Computed values

When the initial uptake of MoO2Cl2 after the inhibitor (dimethylamino)trimethylsilane (100 Pa; a layer with a one-molecule gap in each cell wherever it stays) on bare Mo(110) versus amorphous InGaZnO4 with 6.9 OH per nm² (precursor at 10 Pa) is calculated with transition-state theory on rev-vdW-DF2//r²SCAN+rVV10 (no better than guessing on published processes) (remark: this method missed its lab check on sticking probabilities; first steps on ideal surfaces, not a film's selectivity; one patch of a glass that a learned potential made; the limits are for a further step that takes 1 s or no time; the slab has a lower form; this approach missed its lab check on selectivity; uptake on InGaZnO4 is rough; uptake on Mo(110) may be too high), the lower limit of log_10[R_uptake(Mo(110))/R_uptake(InGaZnO₄)] at 250 °C is 0.0 and the upper estimate of log10 of the uptake rate on Mo(110) relative to InGaZnO₄ at 250 °C is 4.2.
We ran PBE0-D3(BJ) on the gas-phase reaction GaMe2(NHMe) → GaMe2 + NHMe (remark: not checked against measurements) and found that its bond dissociation enthalpy at 298 K is 345.3 kJ mol⁻¹ and its reaction entropy at a temperature of 298 K and a pressure of 1 bar is 174 J/(mol K).
When F_N in wurtzite gallium(III) nitride (P6₃mc) (charge +1, spin 1/2, about Cs symmetry, nucleus: N with 4 Ga at 1.91 to 1.97 Å, 3.77 Å from the atom with the most spin, mean of 2 alike) is calculated with PBEsol on HSE06 geometries (remark: this charge is never the stable one), the isotropic hyperfine parameter A_iso of ¹⁴N is 7.95 MHz, the ¹⁴N anisotropic hyperfine constant b (A∥ = a + 2b) is 0.69 MHz, the CQ(¹⁴N) is 0.41 MHz and the integrated spin magnetization in the atom's Voronoi volume is 0.018 electrons.
We ran ωB97M-V//r²SCAN+rVV10 on the reaction H* + H* → H2(g) (recombinative desorption) at neighbouring atoms of two dimers in one row (Si-H and Si-H) on H-covered Si(001)-2×1, strained by +1.5% in its plane (2.44 nm² cell) (remark: not checked against measurements) and found that its overall reaction energy, products separated is 2.69 eV, its ΔE_rxn (adsorbed products, before desorption) is 2.63 eV and its desorption energy of the volatile product is 0.06 eV.
When Si on Ga's site next to interstitial F in InGaZnO4 (P2/m) (Ga and Zn ordered in rows, charge +1, spin 1/2, about C1 symmetry, nucleus: Ga with 4 O at 1.82 to 1.86 Å, 1.82 Å from the atom with the most spin) is calculated with DD-PBE0 on HSE06 geometries (remark: a lower, rearranged state exists; the isotropic part lacks core polarization), the gallium-69 contact hyperfine constant is -78.7 MHz and the Ga-69 dipolar hyperfine constant A_dip (A∥ = A_iso + 2A_dip) is -0.75 MHz.
When B solute at the (112̄4)[11̄00] STGB in hcp Ru (interstitial site, solute coverage 3.1 atoms/nm²) is calculated with PBEsol + Landauer transport (remark: the same calculation in r2SCAN missed its lab check on pure metals' clean boundaries; may not be converged), the ΔRA relative to the clean boundary is -0.054 fΩ m², the RA is 0.687 fΩ m², the ⟨R⟩, average electron reflection probability is 54.6 % and the specific Landauer conductance (per unit area) is 0.7948 ×10¹⁵ S/m².
We ran RPBE on interstitial Al in AuAl2 (Fm-3m) (remark: not checked against measurements) and found that its defect formation energy (effective), E_f^eff, for the on-stoichiometry crystal at 300 °C is 1.41 eV.
When an O atom (bonded to 3 In and 1 Zn; 2.78 Å from the defect) at an O vacancy (charge 0; the missing O was bonded to 3 In and 1 Zn; nearest metals In at 1.8 Å, Zn at 2.4 Å, In at 2.6 Å, In at 2.7 Å and In at 3.0 Å) in amorphous indium zinc oxide with an atomic In:Zn ratio of 5:1 is calculated with r²SCAN (remark: not checked against measurements; a learned potential made the glass; it may ionize in a larger cell; with the core hole its sign may differ), the initial-state ΔBE(O 1s) vs. the O mean in the defect-free film is 0.81 eV and the initial-state O 1s core-level binding energy shift relative to the same atom in the defect-free structure is 0.43 eV.
When a shorted capacitor of polar (Pca21) Hf0.5Zr0.5O2 (111) between Ru(0001) electrodes (6 cation planes thick, ordered alloy, hcp Ru strained to fit the film, abrupt single-domain model, polarization counted from cubic fluorite, with Al in place of all the outermost cations and 1/2 O removed for each outermost cation at its top interface, polarized away from the top interface, at the interface that the polarization points toward) is calculated with r²SCAN+rVV10 (remark: not checked against measurements), the surface density of contacts between the film's O and the electrode's Ru is 6.6 per nm², the d_min(O_film–Ru_electrode) is 2.04 angstrom, the average contact length d_avg from oxygen in the film to ruthenium in the electrode is 2.09 angstrom, the surface density of contacts between the film's Zr and the electrode's Ru is 17.7 per nm², the d_min(Zr_film–Ru_electrode) is 2.95 angstrom and the average contact length d_avg from zirconium in the film to ruthenium in the electrode is 3.40 angstrom.
When a near-interface Si dangling bond with three N back-bonds at Si₃N₄ on both polar faces of GaN (1.0 Å into the amorphous Si3N4 from interface 2, the N face, (000-1), of GaN against Si3N4, total charge 0, reaction: Si• + H2 → Si-H + H) is calculated with LC-ωPBE (remark: one path at one site in one model; not checked against measurements), the EIS relative to neutral DB + H₂(g) is 0.14 eV, the ΔETS vs. DB⁰ + H₂(g) is 0.73 eV and the reaction energy at infinite separation of reactants and products is 0.48 eV.
When the reaction NH3(g) + CH3* → NH2* + CH4(g) (exchange with a surface group; the molecule's H atom bonds to the surface group's C atom, and the rest of the molecule stays on the surface) at a surface In atom on H/InN(0001), with the reaction site excluded from the H coverage (3/4 ML H, with an H-terminated In neighbour, 1.30 nm² supercell) is calculated with r²SCAN+rVV10, the d(H–C) at the TS (bond formed) is 1.31 angstrom, the transition-state interatomic distance of the N–H bond broken in the reaction is 1.49 angstrom, the transition-state interatomic distance of the In–C bond broken in the reaction is 2.43 angstrom and the lower bound on the TS imaginary frequency is 1132 cm-1.
We ran DD-PBE0 on r²SCAN geometries on interstitial K in amorphous LaAlO₃ (q = +1 e, averaged over the simulation cells) (remark: not checked against measurements; a learned potential made the glass) and found that its effective migration barrier over 10 Å, measured from the lowest site is 2.92 eV.
When the gas-phase dissociation SnCl2(NMe2)2⁻ → SnCl2(NMe2) + NMe2⁻ is calculated with ωB97M-V//ωB97X-D3(BJ) (remark: not checked against measurements), the 0 K dissociation energy is 3.25 eV.
When Mo(PF₃)₃* dissociation to Mo(PF₃)₂* + PF₃* on Mo₃Si(110)-Si is calculated with rev-vdW-DF2 (remark: this method missed its lab check), the Ea from the adsorbed reactant is 1.26 eV.
When gaseous GaCl3(C2H4) (name: trichloro(ethylene)gallium) is calculated with ωB97M-V//ωB97X-D3(BJ) (remark: not checked against measurements), the IP_vert is 11.19 eV, the adiabatic electron affinity (AEA) is 2.02 eV and the VDE of the anion is 3.37 eV.
We ran ωB97X-D3(BJ) on gaseous ZrOI⁻ (singlet, anion of: iodooxozirconium) and found that its Hirshfeld atomic charge of Zr is -0.09 e, its Hirshfeld atomic charge of O is -0.54 e and its Hirshfeld atomic charge of I is -0.37 e.
When an O atom (bonded to 1 In, 1 Ga and 1 Zn; 2.81 Å from the defect) at interstitial H (charge -1; as H on metal; nearest metals In at 1.9 Å, In at 1.9 Å, Zn at 2.7 Å, In at 3.2 Å and In at 3.3 Å) in non-crystalline In–Ga–Zn oxide with [In]:[Ga]:[Zn] = 3:2:1 is calculated with r²SCAN (remark: such values missed their lab check; a learned potential made the glass; usually not the lowest form at this charge), the ¹⁷O NMR quadrupolar coupling parameter C_Q is 4.49 MHz and the quadrupolar asymmetry parameter ηQ is 0.60.
When gaseous InOF (name: fluorooxoindium) is calculated with ωB97X-D3(BJ), the ZPE is 0.110 eV.
When the NH₂⁻ + RhF₂ fragmentation channel of gas-phase RhF₂(NH₂)⁻ is calculated with ωB97M-V//ωB97X-D3(BJ) (remark: not checked against measurements), the 0 K dissociation energy is 3.83 eV.
We ran rev-vdW-DF2 on the reaction Ni(tmeda)* → Ni(CH3N(CH3)CH2CHN(CH3)CH3)* + H* on Ni(111) (tmeda: tetramethylethylenediamine) (remark: the barrier may be too low, as DFT didn't follow the whole path) and found that its carbon-hydrogen distance in the activated complex (bond being broken) is 1.59 angstrom, its imaginary frequency of the transition state (magnitude, rigid slab) is 806 cm-1, its total net Bader charge of the adsorbed species in the TS geometry is 0.30 e and its zero-point energy contribution to the forward activation barrier is -0.18 eV.
When Cl_S point defect in 1L Janus WSSe (2H), free-standing is calculated with r²SCAN+rVV10 (remark: such values missed their lab check), the (+1/0) defect level above the top of the valence band is 1.32 eV, the (+1/0) defect level below the bottom of the conduction band is 0.53 eV, the defect level ε(+1/0) with respect to the vacuum level is -4.35 eV, the (0/-1) defect level above the top of the valence band is 2.06 eV, the (0/-1) defect level below the bottom of the conduction band is -0.21 eV and the defect level ε(0/-1) with respect to the vacuum level is -3.61 eV.
We ran rev-vdW-DF2 on r²SCAN+rVV10 geometries on one H2 molecule in amorphous ZrO2 (at one cell's lowest site, centred 2.15 Å from the nearest atom of the undisturbed glass, closest contact H to O 1.98 Å) (remark: not checked against measurements; a learned potential made the glass; for the intact gas, which may also react with the glass) and found that its gas insertion energy E_ins (w.r.t. the free gas, negative for binding) is 0.39 eV.
When the [Zn(OH)(H₂O)₅]⁺(aq) → [Zn(OH)(H₂O)₄]⁺(aq) step (octahedral → TBP, both in the singlet state) (reaction balanced with liquid water) is calculated with PBE0-D3(BJ)/SMD//B3LYP-D4 with no outer waters (remark: not checked against measurements), the ΔG°(25 °C) is -6.0 kJ mol⁻¹.
When Ti₂InC MAX phase is calculated with RPBE (remark: not checked against measurements), the (ħω_p,a)² is 15.7 eV² and the square of the intraband plasma energy along the c axis is 2.96 eV².
When the reaction BH3(g) → BH2* + H* (dissociative adsorption; BH2 goes to the Sn atom and H to the Ge atom) at the two atoms of one dimer (bare Ge and bare Sn) on clean Ge(001)-(2×1) (periodic surface cell, 2.56 nm²) is calculated with rev-vdW-DF2//r²SCAN+rVV10 (remark: not checked against measurements; the adsorbed state is at another site), the energy of adsorption before reaction, with negative values for bound states is -1.18 eV.
When the gas-phase dissociation FeCp(OH)⁺ → Fe(OH)⁺ + Cp is calculated with ωB97M-V//ωB97X-D3(BJ) (remark: not checked against measurements; a ground state's spin is unsure; spin-contaminated), the 0 K dissociation energy is 3.22 eV.
When breithauptite (nickel monoantimonide) (grain-boundary-free, perfectly rough surfaces (p = 0), orientationally averaged) is calculated with PBEsol + a Boltzmann size-effect model (remark: not checked against measurements; its bulk resistivity comes from a calculation that missed its lab check), the 295 K resistivity of a square nanowire, 5 nm × 5 nm cross-section is 28.0 uOhm cm, the 295 K resistivity of a square nanowire, 10 nm × 10 nm cross-section is 18.3 uOhm cm, the 295 K resistivity of a square nanowire, 20 nm × 20 nm cross-section is 13.3 uOhm cm and the 295 K resistivity of a square nanowire, 50 nm × 50 nm cross-section is 10.4 uOhm cm.
When an O vacancy with 2 N in place of 2 O beside it (charge +3; spin moment 1 μB; 1.3 Å into the amorphous Al2O3 from the interface; nearest its centre are Al at 1.2 Å, N at 1.6 Å and N at 1.9 Å) in a stack of amorphous InGaZn₄O₇ capped with amorphous Al₂O₃ is calculated with PBEsol on HSE06 geometries (remark: atoms' shifts narrowly missed their lab check; one small model of the interface; includes a wider rearrangement of the stack; atoms move off their sites), the change in initial-state Al 2p binding energy caused by the defect at one atom 3.4 Å from its centre is 0.97 eV, the change in initial-state Al 2p binding energy caused by the defect at one atom 3.6 Å from its centre is 0.29 eV, the change in initial-state Al 2p binding energy caused by the defect at one atom 3.7 Å from its centre is 1.14 eV, the change in initial-state O 1s binding energy caused by the defect at one atom 3.8 Å from its centre is -0.17 eV, the change in initial-state O 1s binding energy caused by the defect at one atom 4.1 Å from its centre is 1.34 eV and the change in initial-state Al 2p binding energy caused by the defect at one atom 4.3 Å from its centre is 1.27 eV.
When trigonal silicon dioxide (P3₁21) (α-quartz phase, sheared on the (0001) plane in the [1̄21̄0] direction, remaining stresses relaxed to zero) is calculated with r²SCAN (remark: the indices depend on the axes' setting, which may be turned 180° about c from the usual one; past the peak, where the crystal may have given way; past the first instability in r2SCAN), the separation of the silicon–oxygen neighbours most extended by the load when sheared to 14.9% strain is 1.630 angstrom.
We ran TASK on hydrogen interstitial near the heterointerface of an amorphous SiO₂ film on amorphous InGaZnO₄ (distance to interface 2 = 4.1 Å, in a-SiO₂, CN(O) = 1 at q = +1, CN(Si) = 1 at q = -1) (remark: one site in one model; a metastable level in HSE06; not converged with the cell's size; the same calculation in HSE06 missed its lab check) and found that its thermodynamic charge-state transition energy (0/-1) measured from the valence band top of amorphous InGaZnO₄ is 1.58 eV.
When free-standing 1T-SnSe₂ monolayer with Ge at the Sn site is calculated with r²SCAN+rVV10 (remark: the carrier is lower when delocalised; one charge is never the lowest in HSE06 (negative U); such values missed their lab check), the (+2/+1) defect level above the top of the valence band is 0.16 eV, the (+2/+1) defect level below the bottom of the conduction band is 0.95 eV and the defect level ε(+2/+1) with respect to the vacuum level is -6.18 eV.
When an In atom (with a share of the trapped electrons; neighbours O at 2.12, 2.14, 2.20 and 2.63 Å; nearest metal In at 2.69 Å; 2.9 Å from the defect) at interstitial H (charge -1; as a hydroxyl; nearest metals In at 2.4 Å, In at 2.4 Å, In at 2.5 Å, In at 2.9 Å and Ga at 3.0 Å) in non-crystalline In–Ga–Zn oxide with [In]:[Ga]:[Zn] = 4:1:1 is calculated with r²SCAN ΔSCF (remark: not checked against measurements; a learned potential made the glass; metals trap two of the electrons, and in HSE06 such forms are almost never as stable as charge +1; includes a lasting rearrangement of the glass; without the cell's charged background, about 0.2 eV higher per unit of positive charge), the EB(In 3d) − ⟨EB(In 3d, defect-free film)⟩ is 0.17 eV.